When Zn3FeAlO6 (R3m) is calculated with r2SCAN+U, the computed minimum vertical gap between the valence and conduction bands is 2.21 eV.